Simulation summary

When a 6-atom Cu cluster on the bare InP(110) surface (lowest-energy geometry found, no chemical reaction with the support) is calculated with DFT-PBEsol (remark: the same calculation in r2SCAN+rVV10 missed its lab check; may include a change of the surface itself; an atom lies within the surface; includes a change of depth between the clusters; rests on an intact structure that is metastable against reacting with the surface; the flat form isn't level), the splitting energy into 4-atom + 2-atom adsorbed clusters is 0.47 eV and the splitting energy into 3-atom + 3-atom adsorbed clusters is 1.11 eV.
When a cluster of 6 Ag atoms on Mo(110) precovered with 0.5 ML of O at threefold sites in a (2×1) pattern (lowest-energy geometry found, no chemical reaction with the support) is calculated with r2SCAN+rVV10 (remark: this method missed its lab check; a larger cell may hold a lower, longer shape; rests on an intact structure that is metastable against reacting with the surface; the flat form isn't level), the splitting energy into 4-atom + 2-atom adsorbed clusters is -0.01 eV.